Formula	System	Theory	Remark	Result
(101) surface of α-cristobalite SiO2 with 4.9 Q³ silanols per nm²	reaction O-H* + Ti(NEtMe)4 → O-Ti(NEtMe)3* + HNEtMe (first ligand exchange), slab area 1.63 nm² per cell	r²SCAN+rVV10	-	calculated thin-slab band gap including surface states before the reaction 6.71 eV; calculated band gap of the thin slab after the reaction step (surface states included, any gas-phase product removed) 3.16 eV
amorphous-phase Al2O3 with a clean, unfunctionalized surface	etch step *AlBr2 + HBr(g) → *AlBr2-Br + H (on 1 Br) (HBr splitting its H-Br bond; once the site has reacted with 2 HBr), r(Al–O) 1.70, 1.78 and 1.83 Å, r(Al–Br) 2.29 Å in the initial state, 1.11 nm² cell	HSE06-D3(BJ)//r²SCAN+rVV10	one patch of a glass that a learned potential made; the reference surface relaxed to a lower form; the site starts with other ligands than the equation's	calculated band gap of the thin slab before the reaction step, including surface states 5.20 eV; pre-reaction highest occupied energy level of the slab with respect to vacuum -8.08 eV; position of the slab's lowest empty level prior to reaction, with the vacuum level set to zero -2.89 eV
otherwise H-terminated Si(001)-(2×1)	reaction Br* + H* → HBr(g) (recombinative desorption) at facing atoms of two dimer rows (Si-Br and Si-H), slab area 2.36 nm² per cell	r²SCAN+rVV10	its k-points omit Γ, so the gap may be too wide	calculated thin-slab band gap including surface states before the reaction 1.96 eV; calculated band gap of the thin slab after the reaction step (surface states included, any gas-phase product removed) 1.23 eV
H-Ge(111) surface with each top Ge atom singly terminated	etch step (*Ge)SiBr3 + H2O(g) → *GeH + SiBr3(OH)(g) (H2O breaking the last Si-Ge back bond), supercell cross-section 1.25 nm²	HSE06-D3(BJ)//r²SCAN+rVV10	its k-points omit Γ, so the gap may be too wide	calculated band gap of the thin slab before the reaction step, including surface states 1.82 eV; pre-reaction highest occupied energy level of the slab with respect to vacuum -5.15 eV; position of the slab's lowest empty level prior to reaction, with the vacuum level set to zero -3.33 eV; calculated thin-slab band gap including surface states at the transition state 1.79 eV; calculated band gap E_g of the thin slab after reaction (surface states included, any gas-phase product removed) 1.82 eV; top of the slab's occupied states relative to vacuum at the end of the step, with any evolved gas removed -4.88 eV
(0001) surface of β-Si3N4 covered with NH2 (6.0 nm⁻²) and NH (6.0 nm⁻²)	reaction N-H* + Zr(OMe)4 → N-Zr(OMe)3* + MeOH (first ligand exchange), slab area 1.50 nm² per cell	HSE06-D3(BJ)//r²SCAN+rVV10	-	calculated thin-slab band gap including surface states before the reaction 4.14 eV; vacuum-aligned highest occupied eigenvalue of the initial slab -4.87 eV; slab ε_LUMO referenced to the vacuum level (before reaction) -0.73 eV; calculated band gap of the thin slab at the transition state (surface states included) 4.11 eV; calculated band gap of the thin slab after the reaction step (surface states included, any gas-phase product removed) 4.00 eV; top of the slab's occupied states referenced to vacuum after the step once any gaseous product has left -4.78 eV
(100) surface of Si0.5Ge0.5 whose dimers each carry OH on silicon and H on germanium, on alternate sides of the row	etch step (*GeH)(*Si)2Si(OH) + HF(g) + H2O(g) → (*GeH)(*Si)2SiF + H2O(g) + H2O(g) (HF replacing OH, with H2O as the proton's relay), scission of the 1.66 Å bond at the Si center initially coordinated by one O (1.66 Å), two Si (2.35, 2.36 Å) and one Ge (2.47 Å), 1.22 nm² cell	HSE06-D3(BJ)//r²SCAN+rVV10	its k-points omit Γ, so the gap may be too wide; one random arrangement of the alloy	calculated band gap of the thin slab before the reaction step, including surface states 1.89 eV; pre-reaction highest occupied energy level of the slab with respect to vacuum -4.99 eV; position of the slab's lowest empty level prior to reaction, with the vacuum level set to zero -3.10 eV; calculated band gap E_g of the thin slab after reaction (surface states included, any gas-phase product removed) 1.89 eV; top of the slab's occupied states relative to vacuum at the end of the step, with any evolved gas removed -5.25 eV; E_LUMO of the reacted slab (E_vac = 0, any gas product removed) -3.36 eV
bare amorphous InGaZnO4	reaction ZrCl4 → ZrCl3* + Cl* (dissociative adsorption), 1.16 nm² cell	r²SCAN+rVV10	one patch of a glass that a learned potential made	calculated thin-slab band gap including surface states before the reaction 1.92 eV; calculated band gap of the thin slab at the transition state (surface states included) 1.87 eV; calculated HOMO–LUMO gap of the thin slab with adsorbed reaction products (including surface states) 1.66 eV
clean InP(110)	reaction Te(C2H5)2(g) → TeC2H5* + C2H5* (dissociative adsorption; TeC2H5 goes to the In atom and C2H5 to the P atom) at two bonded surface atoms (bare In and bare P), 1.47 nm² cell	HSE06-D3(BJ)//r²SCAN+rVV10	its k-points omit Γ, so the gap may be too wide	calculated thin-slab band gap including surface states before the reaction 2.37 eV; vacuum-aligned highest occupied eigenvalue of the initial slab -5.83 eV; slab ε_LUMO referenced to the vacuum level (before reaction) -3.46 eV; calculated band gap of the thin slab at the transition state (surface states included) 1.99 eV; calculated HOMO–LUMO gap of the thin slab with adsorbed reaction products (including surface states) 2.06 eV